Within r2SCAN meta-GGA, Mg3Sc4S8 (C2/m) is found to have an interband ε2 (0.5 eV) of 0.84, an interband ε2 (0.75 eV) of 2.0, an interband ε2 (1 eV) of 1.7, an interband ε2 (1.25 eV) of 0.96, an interband ε2 (1.5 eV) of 1.3 and an interband ε2 (2 eV) of 0.76. orthorhombic La3Mg4Ni4 (Immm) was studied in r2SCAN meta-GGA, where its interband ε2 (0.5 eV) equals 106, its interband ε2 (0.75 eV) equals 65, its interband ε2 (1 eV) equals 44, its interband ε2 (1.25 eV) equals 29, its interband ε2 (1.5 eV) equals 25 and its interband ε2 (2 eV) equals 19. Within r2SCAN meta-GGA, orthorhombic AlLaSiY (Amm2) is found to have an interband ε2 (0.5 eV) of 26, an interband ε2 (0.75 eV) of 22, an interband ε2 (1 eV) of 21, an interband ε2 (1.25 eV) of 18, an interband ε2 (1.5 eV) of 15 and an interband ε2 (2 eV) of 15. Within r2SCAN meta-GGA, orthorhombic AsPd2 (Amm2) is found to have an interband ε2 (0.5 eV) of 31, an interband ε2 (0.75 eV) of 25, an interband ε2 (1 eV) of 29, an interband ε2 (1.25 eV) of 29, an interband ε2 (1.5 eV) of 29 and an interband ε2 (2 eV) of 17.